Calculated properties

Task: estimate the r2SCAN result for the (103) surface of Y2CoAl8 [P4/mmm] (no spin).
Answer: surface energy 1.4 J/m²

Q: What does r2SCAN give for Sr2Cu6P5 [I4/mmm]?
A: The density is 5.75 g/cm³, the energy above competing phases is 13 meV/atom, the cohesive energy is 3.91 eV/atom and the states at Fermi level is 0.19 per eV per atom.